| Crystal | Case | Method | Remark | Shortest bond length to surface Si [Å] | net Bader charge of the cluster [e] | Hirshfeld net spin population N↑ − N↓ of the cluster [μ_B] |
|---|---|---|---|---|---|---|
| 3-atom cobalt cluster adsorbed on the hydrogen-passivated Si0.5Ge0.5(100)-(2×1) surface (one H on every dimer atom) | lowest form found, including any reaction with the surface | r2SCAN+rVV10 | an atom lies within the surface; it reacts with the surface, and a lower structure may well be missing | 2.18 | -1.03 | 2.5 |